When BaLaIr4Ge4 (P4/mmm) is calculated with r²SCAN, the optical dielectric constant (real part, 633 nm) is 4.2 and the imaginary part of the relative permittivity at 633 nm is 15. When CaRh2Ga5 (Immm) is calculated with r²SCAN, the optical dielectric constant (real part, 633 nm) is -5.8 and the imaginary part of the relative permittivity at 633 nm is 21. We ran r²SCAN on FePt4CuGa2 (P4/mmm) and found that its optical dielectric constant (real part, 633 nm) is -2.4 and its imaginary part of the relative permittivity at 633 nm is 17. When Y4Si7 (Pmm2) is calculated with r²SCAN, the optical dielectric constant (real part, 633 nm) is -1.7 and the imaginary part of the relative permittivity at 633 nm is 22. When Sr2Au3Zn4Bi (P-4m2) is calculated with r²SCAN, the optical dielectric constant (real part, 633 nm) is -7.4 and the imaginary part of the relative permittivity at 633 nm is 18. When Ca2Pt4Al3 (Cmce) is calculated with r²SCAN, the optical dielectric constant (real part, 633 nm) is -7.8 and the imaginary part of the relative permittivity at 633 nm is 14. We ran r²SCAN on Sr2AlGe3 (Fmmm) and found that its optical dielectric constant (real part, 633 nm) is 0.73 and its imaginary part of the relative permittivity at 633 nm is 11. We ran r²SCAN on Nb2MoRh9 (P4/mmm) and found that its optical dielectric constant (real part, 633 nm) is 4.8 and its imaginary part of the relative permittivity at 633 nm is 52. We ran r²SCAN on Y3Zn9Si2 (Immm) and found that its optical dielectric constant (real part, 633 nm) is 0.82 and its imaginary part of the relative permittivity at 633 nm is 24. When La6RhSe3S2 (C2/m) is calculated with r2SCAN+rVV10, the optical dielectric constant (real part, 633 nm) is 1.1 and the imaginary part of the relative permittivity at 633 nm is 4.2. When TiMn4Al3 (P4/mmm) is calculated with r²SCAN, the optical dielectric constant (real part, 633 nm) is 1.0 and the imaginary part of the relative permittivity at 633 nm is 19. When Sc8CoZn3 (P63mc) is calculated with r²SCAN, the optical dielectric constant (real part, 633 nm) is -1.2 and the imaginary part of the relative permittivity at 633 nm is 18. When CaAg2Zn2 (I4/mmm) is calculated with r²SCAN, the optical dielectric constant (real part, 633 nm) is -19 and the imaginary part of the relative permittivity at 633 nm is 7.5. When La2Rh3GeSi4 (P-4m2) is calculated with r²SCAN, the optical dielectric constant (real part, 633 nm) is -2.9 and the imaginary part of the relative permittivity at 633 nm is 14. We ran r²SCAN on Co5Ir (P-62m) and found that its optical dielectric constant (real part, 633 nm) is -4.9 and its imaginary part of the relative permittivity at 633 nm is 40. When Ca2Ag6P5 (I4/mmm) is calculated with r²SCAN, the optical dielectric constant (real part, 633 nm) is 5.0 and the imaginary part of the relative permittivity at 633 nm is 9.3. We ran r²SCAN on Hf2FeCo3 (R-3m) and found that its optical dielectric constant (real part, 633 nm) is -0.22 and its imaginary part of the relative permittivity at 633 nm is 32. When ZrAgAuZn (F-43m) is calculated with r²SCAN, the optical dielectric constant (real part, 633 nm) is 0.35 and the imaginary part of the relative permittivity at 633 nm is 14. When Y2In5Ga (Pbam) is calculated with r²SCAN, the optical dielectric constant (real part, 633 nm) is -17 and the imaginary part of the relative permittivity at 633 nm is 30. We ran r²SCAN on Zr8Pd3Ag (P4/mmm) and found that its optical dielectric constant (real part, 633 nm) is -5.8 and its imaginary part of the relative permittivity at 633 nm is 29. We ran r²SCAN on V2B3 (Cmcm) and found that its optical dielectric constant (real part, 633 nm) is 0.72 and its imaginary part of the relative permittivity at 633 nm is 21. When PrCdTl (P6_3/mmc) is calculated with r²SCAN, the optical dielectric constant (real part, 633 nm) is 2.9 and the imaginary part of the relative permittivity at 633 nm is 19. We ran r²SCAN on Pd9CuSn2 (P4/mmm) and found that its optical dielectric constant (real part, 633 nm) is -11 and its imaginary part of the relative permittivity at 633 nm is 24. When MoNi6Cu (P4/mmm) is calculated with r²SCAN, the optical dielectric constant (real part, 633 nm) is -13 and the imaginary part of the relative permittivity at 633 nm is 39.